Computed values

With PBEsol, we obtain for the antipolar Pbca phase of Hf0.5Zr0.5O2 with Ga substituted on 6.25% of the cation sites and 1.56% of the O sites vacant for charge compensation (Hf15Zr15Ga2O63 SQS supercell, one configuration, matched to the polar phase's (111) plane at -2% biaxial strain, own lowest-energy orientation) (remark: not checked against measurements; the monoclinic phase is strongly distorted) an energy with respect to the monoclinic-phase film of -1.1 meV per formula unit.
Calculations on polar o-ZrO2 with 6.25% of the cations replaced by Si (Zr30Si2O64 SQS supercell, one configuration, matched to the polar phase's (001) plane at +2% biaxial strain, own lowest-energy orientation) with r2SCAN+rVV10 (remark: not checked against measurements; the best-oriented polar phase is strongly distorted) yield an energy with respect to the monoclinic-phase film of 47.3 meV per formula unit.
With LDA, we obtain for the antipolar Pbca phase of ZrO2 with Al substituted on 6.25% of the cation sites and 1.56% of the O sites vacant for charge compensation (Zr30Al2O63 SQS supercell, one configuration, matched to the polar phase's (111) plane at +3% biaxial strain, own lowest-energy orientation) (remark: not checked against measurements) an energy with respect to the monoclinic-phase film of 59.9 meV per formula unit.
Calculations on P42/nmc tetragonal Hf0.5Zr0.5O2, Al on 6.25% of cation sites, compensating O vacancies on 1.56% of O sites (Hf15Zr15Al2O63 SQS supercell, one configuration, matched to the polar phase's (111) plane at +3% biaxial strain, own lowest-energy orientation) with HSE06 on r2SCAN+rVV10 geometries (remark: the same calculation in r2SCAN+rVV10 missed its lab check; the tetragonal cell is distorted, and is tetragonal only on average) yield an energy with respect to the monoclinic-phase film of 17.2 meV per formula unit.
Calculations on polar o-Hf0.5Zr0.5O2 with 6.25% of the cations replaced by Si (Hf15Zr15Si2O64 SQS supercell, one configuration, matched to the polar phase's (001) plane at 0% biaxial strain, own lowest-energy orientation) with HSE06 on r2SCAN+rVV10 geometries (remark: not checked against measurements; the monoclinic phase is strongly distorted) yield an energy with respect to the monoclinic-phase film of 42.9 meV per formula unit.